Calculated properties

Q: What does DFT-HSE06 give for gold incorporated on the tin sublattice ($\mathrm{Au_{Sn}}$) in tetragonal rutile tin dioxide (energetically preferred configuration in each charge state) (remark: the spin is unsure; not checked against measurements)?
A: The relaxation volume for q = -1, E$_{F}$ at the VBM is 5.3 Å³ and the relaxation volume in charge state -1 with the Fermi level at the conduction band minimum is -3.5 Å³.

Q: What does r2SCAN on HSE06 geometries give for a defect pair of fluorine incorporated on the oxygen sublattice and scandium incorporated on the zirconium sublattice ($\mathrm{F_{O}}$–$\mathrm{Sc_{Zr}}$) in monoclinic zirconia (P2$_{1}$/c) (charge +1, spin 1/2, on the O site with 3 Zr at a mean 2.09 Å, about C1 symmetry, nucleus: O with 3 Zr at 2.05 to 2.17 Å, 2.74 Å from the atom with the most spin) (remark: in a test radical the isotropic part was over 25% off the all-electron value)?
A: The isotropic ¹⁷O hyperfine constant A$_{iso}$ is -9.54 MHz and the anisotropic part b of the ¹⁷O hyperfine interaction (A∥ = a$_{iso}$ + 2b) is -10.2 MHz.